Computed values

Formula; Case; Functional; Remark; Thermodynamic transition level ε(+1/0) relative to the 4H-SiC valence band maximum [eV]; Thermodynamic transition level ε(0/-1) relative to the 4H-SiC valence band maximum [eV]
C dangling bond (backed by three Si, a C adatom over a second-layer C) with N in place of the C near the interface of SiO2 on the polar faces of 4H-SiC; depth 0.4 Å in a-SiO2 from interface 1, on Si-face 4H-SiC (0001); HSE06; "one site in one model; includes a wider rearrangement of the stack; this method missed its lab check"; 1.22; 2.08